{"formula": "(10-10) trigonal Al2Cu surface", "sg": "P-3m1", "case": "thickness t = 5.0 Å", "xc": "GGA-PBE", "surface energy γ [J/m^2]": 1.01}
{"formula": "(11-20) rhombohedral InGaAl2Sb4 surface", "sg": "R3m", "case": "thickness t = 6.6 Å", "xc": "GGA-PBE", "remark": "doubtful", "E_vac − E_F [eV]": 4.74}